1. Ca$_{2}$Mn$_{3}$O$_{8}$ (No. 12): HSE06 computed band gap 3.3 eV
2. C$_{11}$H$_{14}$N$_{2}$OS (No. 2): HSE06 computed least direct gap 4.23 eV, computed band gap with spin-orbit coupling 4.18 eV
3. Na$_{2}$MnNpSe$_{4}$ (No. 10): r2SCAN distance to the next valence band of its spin 0.23 eV
4. Ba$_{5}$AgAu (No. 11): r2SCAN plasma frequency 1.39 eV, rms Fermi velocity 2.03 ×10⁵ m/s, resistivity times mean free path 54.6 ×10⁻¹⁶ Ω m², lowest plasma frequency 1.29 eV, highest plasma frequency 1.50 eV, resistivity times mean free path along best axis 46.6 ×10⁻¹⁶ Ω m²
5. K$_{3}$ScCr$_{2}$S$_{6}$ (No. 12): HSE06 computed least direct gap 2.82 eV
6. Heusler Co2ZrSn (Fm-3m): r2SCAN (remark: metallic, and in good metals electrons carry most of the heat) electronic thermal conductivity by Wiedemann Franz at 300 K (PBEsol) 24 W/(m K), bulk over shear modulus 1.85, longitudinal sound speed 5.60 km/s, transverse sound speed 3.14 km/s, mean sound speed 3.49 km/s, Debye temperature 419 K, minimum lattice thermal conductivity 1.1 W/(m K)
7. SrPbMn$_{2}$Cl$_{8}$ (No. 119): r2SCAN+U+rVV10 mean electron effective mass 1.10 m_e
8. Mg16Zn12Sn (Cm), 119Sn Mössbauer spectrum: r2SCAN isomer shift against CaSnO3 or SnO2 (Sn) 2.16 mm/s, quadrupole splitting (Sn) -0.58 mm/s, field gradient Vzz (Sn) 6.92 ×10²¹ V/m², field gradient's asymmetry (Sn) 0.21
9. Ni$_{5}$Zn$_{4}$Ga (No. 123): r2SCAN bulk modulus 171 GPa
10. Na$_{4}$Ag$_{2}$BiP (No. 38): r2SCAN mean electron effective mass 0.33 m_e
11. Sr$_{2}$La$_{4}$Bi$_{3}$N$_{2}$ (No. 139): r2SCAN+rVV10 colour CIELAB (L*) 65, colour CIELAB (a*) 2, colour CIELAB (b*) -8, colour CIELAB (C*) 8
12. Pt$_{2}$B (No. 58): r2SCAN bulk modulus 241 GPa
13. C$_{9}$H$_{11}$FN$_{6}$O$_{2}$ (No. 2): r2SCAN+rVV10 electron mass (at 15° from [111]) 2.2 m_e, electron mass (at 23° from [11−1]) 4.3 m_e, electron mass (at 25° from [1−10]) 16 m_e
14. Tl3YSc2Se6 (C2/m): r2SCAN+rVV10 electrons per atom (filled shells, Tl 6s) 1.9, band centre from the valence band top (filled shells, Tl 6s) -5.25 eV, electrons per atom (filled shells, Tl 6p) 1.0, electrons per atom (filled shells, Y 4d) 1.8, electrons per atom (filled shells, Sc 3d) 1.6, electrons per atom (filled shells, Se 4p) 4.7
15. WMoSe$_{3}$S (No. 156): r2SCAN+rVV10 shifted to the HSE06 gap refractive index at long wavelengths 3.55, electronic permittivity 12.6, refractive index at 589 nm 4.47, birefringence at long wavelengths 0.746, birefringence at 589 nm 1.558, onset of direct absorption at 1 per μm 1.69 eV
16. Li5AmO6 (C2/m): r2SCAN nearest neighbours (Am–O) 1.92 Å, nearest neighbours (Li–O) 2.06 Å